{"compound": "diamond cubic Si", "space_group": "Fd3̄m, cubic", "system": "indium-indium pair (In(Si)–In(Si)), charge -1, spin 1/2, about D3d symmetry, nucleus: Si with 4 Si at 2.34 to 2.37 Å, 3.71 Å from the atom with the most spin, mean of 6 alike", "method": "r2SCAN on HSE06 geometries", "integrated spin magnetization in the atom's Voronoi volume [electrons]": 0.026}
{"compound": "HfO₂", "space_group": "Pca2₁, orthorhombic", "system": "substitutional silicon on the hafnium site, charge +1, spin 1/2, about C1 symmetry, nucleus: Si with 6 O at 1.78 to 1.87 Å, part of the defect, 1.78 Å from the atom with the most spin", "method": "r2SCAN on HSE06 geometries", "remark": "the electron may be partly the host's own", "integrated spin magnetization in the atom's Voronoi volume [electrons]": -0.013}
{"compound": "diamond-cubic Ge", "space_group": "Fd-3m", "system": "vacancy of Ge, at the measured lattice, charge -1, spin 1/2, about Cs symmetry, nucleus: Ge with 4 Ge at 2.45 to 2.47 Å, 4.21 Å from the atom with the most spin", "method": "HSE06", "remark": "probably depends on the cell's size; sensitive to the k-mesh", "integrated spin magnetization in the atom's Voronoi volume [electrons]": 0.036, "Ns↑ − Ns↓ in the atom's PAW sphere [electrons]": 0.003, "p-orbital spin population in the atom's PAW sphere [electrons]": 0.019, "integrated d spin density inside the atomic PAW sphere [electrons]": 0.001}
{"compound": "alpha-quartz SiO2", "space_group": "P3221", "system": "C on O's site next to Ga on Si's site, charge 0, spin 1/2, about C1 symmetry, nucleus: Si with 3 O at 1.61 to 1.62 Å and 1 C at 1.83 Å, 1.83 Å from the atom with the most spin", "method": "r2SCAN on HSE06 geometries", "integrated spin magnetization in the atom's Voronoi volume [electrons]": 0.025}
{"compound": "4H-CSi", "space_group": "P6₃mc, hexagonal", "system": "magnesium-hydrogen pair (Mg(Si)–Hᵢ), 4H polytype, charge 0, spin 1/2, on the quasi-cubic site of Si, about C1 symmetry, nucleus: Si with 4 C at 1.85 to 1.89 Å, 1.85 Å from the atom with the most spin, the higher in isotropic coupling's size of 2 such", "method": "r2SCAN on HSE06 geometries", "integrated spin magnetization in the atom's Voronoi volume [electrons]": 0.002}
{"compound": "beta-Si3N4", "space_group": "P63/m", "system": "interstitial H, charge 0, spin 1/2, about C3h symmetry, nucleus: Si with 4 N at 1.73 to 1.74 Å, 3.06 Å from the atom with the most spin, mean of 6 alike", "method": "HSE06", "remark": "this charge is never the stable one", "integrated spin magnetization in the atom's Voronoi volume [electrons]": 0.000}
{"compound": "cubic In₂O₃", "system": "substitutional copper on the indium site, charge +1, spin 3/2, on the In site with 6 O at a mean 2.18 Å, about C1 symmetry, nucleus: Cu with 6 O at 1.99 to 2.08 Å, part of the defect and with the most spin", "method": "DD-PBE0 on HSE06 geometries", "remark": "the ground state is unsure", "integrated spin magnetization in the atom's Voronoi volume [electrons]": 1.017}
{"compound": "theta-Al2O3", "space_group": "C2/m", "system": "F on O's site, charge 0, spin 1/2, on the O site with 3 Al at a mean 1.79 Å, about Cs symmetry, nucleus: Al with 6 O at 1.84 to 2.01 Å, 3.23 Å from the atom with the most spin, mean of 2 alike", "method": "DD-PBE0 on HSE06 geometries", "remark": "this charge is never the stable one", "integrated spin magnetization in the atom's Voronoi volume [electrons]": 0.006}
{"compound": "ordered Hf₀.₅Zr₀.₅O₂", "space_group": "Pc, monoclinic", "system": "zirconium monovacancy, polar orthorhombic phase, Hf and Zr in alternate (001) planes, charge -1, spin 1/2, about C1 symmetry, nucleus: Hf with 7 O at 2.06 to 2.38 Å, 3.23 Å from the atom with the most spin", "method": "PBEsol on HSE06 geometries", "remark": "the state is in doubt", "integrated spin magnetization in the atom's Voronoi volume [electrons]": -0.003}
{"compound": "GaInO₄Zn", "space_group": "P2/m, monoclinic", "system": "hafnium-vacancy pair (Hf(In)–V(In)), Ga and Zn ordered in rows, charge -1, spin 1/2, on the In site with 6 O at a mean 2.19 Å and the In site with 6 O at a mean 2.19 Å, about C1 symmetry, nucleus: Hf with 6 O at 1.96 to 2.25 Å, part of the defect, 5.24 Å from the atom with the most spin", "method": "r2SCAN on HSE06 geometries", "integrated spin magnetization in the atom's Voronoi volume [electrons]": 0.000}
{"compound": "ZB AsGa", "system": "gallium monovacancy, charge -1, spin 1, about C3v symmetry, nucleus: Ga with 4 As at 2.45 to 2.46 Å, 4.86 Å from the atom with the most spin, mean of 3 alike", "method": "DD-PBE0 on HSE06 geometries", "remark": "probably depends on the cell's size", "integrated spin magnetization in the atom's Voronoi volume [electrons]": 0.000}
{"compound": "sinoite (N₂OSi₂)", "system": "carbon-vacancy pair (C(N)–V(O)), charge 0, spin 1/2, about C1 symmetry, nucleus: C with 3 Si at 1.81 to 1.84 Å, part of the defect and with the most spin", "method": "r2SCAN on HSE06 geometries", "integrated spin magnetization in the atom's Voronoi volume [electrons]": 0.770}
{"compound": "HfO₄Si", "space_group": "I4₁/amd, tetragonal", "system": "vacancy-vacancy pair (V(O)–V(Si)), charge -3, spin 1/2, about Cs symmetry, nucleus: Si with 4 O at 1.63 Å, 2.93 Å from the atom with the most spin", "method": "HSE06", "integrated spin magnetization in the atom's Voronoi volume [electrons]": 0.009, "Ns↑ − Ns↓ in the atom's PAW sphere [electrons]": 0.005, "p-orbital spin population in the atom's PAW sphere [electrons]": 0.002, "integrated d spin density inside the atomic PAW sphere [electrons]": 0.002}